Simulation summary

## monoclinic Mo3WReS9Te [Cm, no. 8]
r2SCAN results
density of states N(E) averaged over approximately EF ± 0.4 eV: 0.377 states/eV per atom
spin polarisation in the vicinity of the Fermi level: 10.37 %
maximum atom-resolved spin moment: 0.438 Bohr magnetons

## Y2HfN3 [P-3m1]
PBEsol results
density of states N(E) averaged over approximately EF ± 0.4 eV: 0.183 states/eV per atom

## tetragonal Hf2MnB2 [P4/mbm, no. 127]
r2SCAN results
lowest ω_opt(Γ) (< 0 if imaginary): 90.30 cm^-1

## rhombohedral SrAg3Se3 [R-3, no. 148], Bi substitutional on Ag, 1 out of 12
r2SCAN results
energy of substitution: -0.8 eV

## tetragonal ordered CsMg0.5Cd0.5P [P-4m2, no. 115], neutral missing P atom, calculated in a cell of 24 atoms
LDA results
remark: doubtful
calculated max. energy gap near EF: 0.385 eV

## monoclinic Pt2NiCu3 [C2/m, no. 12]
r2SCAN results
calculated band gap: 0.0 eV

## tetragonal Ti2FeRh5B2 [P4/mbm, no. 127], neutral missing Ti atom, vs. pure elements, 40 atoms/cell
r²SCAN+rVV10 results
remark: doubtful: it includes the strain energy of another functional's geometry
E_form: 3.0 eV

## tetragonal LaAg2Sn2 [I4/mmm, no. 139], (100) surface plane, 6.8 Å thick layer
LDA results
remark: doubtful
density of states N(E) averaged over approximately EF ± 0.2 eV: 0.565 states/eV per atom